DFT results

Pt(111)-(2×2) with 0.25 ML of O in fcc sites, C atom (in C9H9O3Ru; bonded to O and Ru, and to Pt of the surface; C-O 1.17 Å, C-Ru 2.18 Å, C-surface Pt 2.02 Å) of the adsorbed product of the step Ru(dmbd)(CO)3 → C9H9O3Ru* + H* (Ru(dmbd)(CO)3 dissociates at a C-H bond of one of the diene's methyls; dmbd = 2,3-dimethylbutadiene), surface coverage 0.94 nm⁻²
functional: r2SCAN ΔSCF on r2SCAN+rVV10 geometries
remark: its lab check passed, but had no case like this; the program warned about the relaxation's electronic state; the product may have lower forms
BE(C 1s) relative to the Fermi edge with single-line experimental calibration: 285.51 eV